formula & symmetry & system & functional & calculated band gap [eV] & observed \\
\hline
TaNbVO6 & Cm, no. 8 & 120° spiral spin structure & hybrid DFT (HSE06) & 1.70 & - \\
HfS2 & P6_3/mmc, no. 194 & - & DFT (LDA) & 0.00 & HfS2 (phase not stated): band gap 1.96 eV (single crystal, 298 K, indirect, E perpendicular to c, optical transmission) \\
InAlAs2 & P3m1 & on the lattice of InAlP2 & DFT (LDA) & 0.87 & - \\
Ta2MoS5Se & Cm, no. 8 & - & r2SCAN+D3(BJ)-ATM+SOC & 0.00 & - \\